Simulation summary

When substitutional S on the Cu site at the coincidence-site interface of Al-terminated θ-CuAl2(001) and N-terminated WC-structured TaN(0001) (1 solute per 1.08 nm², 3:15 surface unit cell match, twist angle 15°, TaN strain 0.1% and -3.7%) is calculated with GGA-PBEsol (remark: not checked against measurements; an idealized interface, with no sites tried inside the TaN; the solute relaxes over 1 Å off that site), the segregation energy from its most stable form, off the lattice sites beside an empty Cu site, in bulk CuAl2 (negative if bound) (most stable site) is -1.89 eV.